DFT results

## LuCu2 (Imma)
r2SCAN results
remark: not checked against measurements
ballistic-limit conductance per cross-sectional area, current crossing the (111) plane: 0.716 ×10¹⁵ S/m²
average Sharvin conductance per unit area over all plane orientations: 0.644 ×10¹⁵ S/m²

## platinum cobaltate delafossite
RPBE results
remark: not checked against measurements
ballistic-limit conductance per cross-sectional area, current crossing the (0001) plane: 0.0164 ×10¹⁵ S/m²
ballistic-limit conductance per cross-sectional area, current crossing the (10-10) plane: 0.403 ×10¹⁵ S/m²
ballistic-limit conductance per cross-sectional area, current crossing the (11-20) plane: 0.435 ×10¹⁵ S/m²
ballistic-limit conductance per cross-sectional area, current crossing the (10-11) plane: 0.399 ×10¹⁵ S/m²
average Sharvin conductance per unit area over all plane orientations: 0.331 ×10¹⁵ S/m²

## orthorhombic LuAlSi (Cmcm)
PBEsol results
remark: not checked against measurements
ballistic-limit conductance per cross-sectional area, current crossing the (111) plane: 0.460 ×10¹⁵ S/m²
average Sharvin conductance per unit area over all plane orientations: 0.411 ×10¹⁵ S/m²